Simulation summary

With DFT-r2SCAN, we obtain for Sr2PtN2 (space group I4/mmm) a bulk-to-shear modulus ratio of 1.81, a longitudinal sound velocity vL of 4.42 km s⁻¹, a transverse sound velocity of 2.50 km s⁻¹, a mean sound speed of 2.78 km s⁻¹, a Debye characteristic temperature of 309 K and a lower limit of lattice thermal conductivity of 0.73 W/m-K.

With DFT-r2SCAN, we obtain for LaPdPtGe2 (space group P4/nmm) a plasma frequency ωp of 4.40 eV, a root-mean-square Fermi velocity of 5.48 ×10⁵ m/s, a ρλ of 14.5 ×10⁻¹⁶ Ω m², a plasma frequency along the direction where it is lowest of 2.15 eV, a highest plasma frequency ωp in any direction of 5.17 eV and a ρλ product along the best axis of 10.7 ×10⁻¹⁶ Ω m².

With DFT-HSE06, we obtain for Cr4PuS8 (space group R-3m) a theoretical direct gap Eg^dir of 0.25 eV.

With r2SCAN+rVV10, we obtain for C8H5BrO4 (space group P-1) a bulk-to-shear modulus ratio of 2.00, a longitudinal sound velocity vL of 3.88 km s⁻¹, a transverse sound velocity of 2.12 km s⁻¹, a mean sound speed of 2.37 km s⁻¹, a Debye characteristic temperature of 321 K and a lower limit of lattice thermal conductivity of 0.94 W/m-K.